Calculated properties

According to r2SCAN+rVV10, an isolated Pd atom on TiN(111) precovered with 1 ML of NH at the next-layer N positions (remark: this method missed its lab check on barriers; an idealized termination) has a hopping diffusion barrier in the easiest direction of 0.084 eV.